First-principles data

With r2SCAN meta-GGA, we obtain for CoB (Pnma) a highest vibration at Γ, without the longitudinal shift of 735 cm⁻¹, a lowest optical vibration of 202 cm⁻¹ and a root-mean-square frequency of the vibrations of 450 cm⁻¹.

Calculations on Al2Mo3O12 (Pbcn) with r2SCAN meta-GGA yield a highest vibration at Γ, without the longitudinal shift of 1042 cm⁻¹, a share of the strongest infrared line between 770 and 1250 cm⁻¹ in the strength of all of 14 %, a strength of the strongest infrared line between 770 and 1250 cm⁻¹ of 2130 km/mol per formula unit, a strength per volume of all the infrared lines between 770 and 1250 cm⁻¹ of 35.01 km/mol per Å³ and a strongest infrared line between 770 and 1250 cm⁻¹ of 890 cm⁻¹.